Formula, Functional, Remark, High-frequency dielectric constant ε_∞, Static dielectric constant ε_0
a-SiO₂-ZnO-ZrO₂ (molar ratio 64:23:13), r²SCAN+rVV10, a learned potential made the glass, 2.71, 6.62
a-HfO₂-SiO₂-Y₂O₃ (molar ratio 84.1:13.3:2.6), r²SCAN+rVV10, a learned potential made the glass, 4.06, 17.7
a-Se₄₄Ge₃₂S₂₄, r²SCAN+rVV10, a learned potential made the glass, 5.45, 7.51
amorphous Sn71Zr29 oxide, r²SCAN+rVV10, a learned potential made the glass, 4.32, 15.8
a-Se₈₂As₁₈, r²SCAN+rVV10, a learned potential made the glass, 7.94, 10.5
a-Si₀.₅₇Al₀.₂₄Zr₀.₁B₀.₀₉O₁.₄₃N₀.₂₇, r²SCAN+rVV10, a learned potential made the glass, 2.80, 6.35
a-Si₀.₇₉Sr₀.₁₆Mg₀.₀₅O₀.₆₅N₀.₇₆, r²SCAN+rVV10, a learned potential made the glass, 3.21, 8.78
a-HfO₂-Lu₂O₃ (molar ratio 90.1:9.9), r²SCAN+rVV10, a learned potential made the glass, 4.35, 20.1
a-HfO₂-TiO₂-Y₂O₃ (molar ratio 59.5:32.4:8.1), r²SCAN+rVV10, a learned potential made the glass, 4.61, 22.6
a-In₀.₆₆Ga₀.₃₄O₁.₅, r²SCAN+rVV10, a learned potential made the glass, 4.22, 16.4
a-Al₂O₃-La₂O₃-TiO₂ (molar ratio 53.5:21.9:24.6), r²SCAN+rVV10, a learned potential made the glass, 3.51, 15.3
a-TiO₂-ZrO₂-MgO (molar ratio 60:28:12), r²SCAN+rVV10, a learned potential made the glass, 5.04, 24.8
a-Se₅₁Ge₃₃Te₁₆, r²SCAN+rVV10, a learned potential made the glass, 8.32, 12.3
a-Al₀.₅₄Y₀.₃₂Sr₀.₁₄O₁.₁₉N₀.₁₆, r²SCAN+rVV10, a learned potential made the glass, 3.41, 13.0
amorphous Si57Ba27B16 oxynitride with 55% N, r²SCAN+rVV10, a learned potential made the glass, 3.22, 9.58
amorphous Si89B11 oxynitride with 62% N, r²SCAN+rVV10, a learned potential made the glass, 3.35, 6.59
a-Ta₂O₅-MgO-HfO₂ (molar ratio 37:50.7:12.3), r²SCAN+rVV10, a learned potential made the glass, 3.94, 18.3
a-SiO₂-SrO (molar ratio 76:24), r²SCAN+rVV10, a learned potential made the glass, 2.40, 6.46
"a-SnO₂-ZnO (38 mol% ZnO, balance SnO₂)", r²SCAN+rVV10, a learned potential made the glass, 4.25, 16.5
a-SiO₂-ZnO (molar ratio 63:37), r²SCAN+rVV10, a learned potential made the glass, 2.55, 6.31
a-In₂O₃-Al₂O₃-HfO₂ (molar ratio 65.5:11.5:23), r²SCAN+rVV10, a learned potential made the glass, 4.16, 15.7
a-Si₀.₇₈Zr₀.₂₂O₁.₂₄N₀.₅₁, r²SCAN+rVV10, a learned potential made the glass, 3.28, 8.55
a-BaO-TiO₂-TeO₂ (molar ratio 34:7:59), r²SCAN+rVV10, a learned potential made the glass, 3.71, 19.3
a-SiO₂-ZrO₂-GeO₂ (molar ratio 61:21:18), r²SCAN+rVV10, a learned potential made the glass, 2.63, 6.30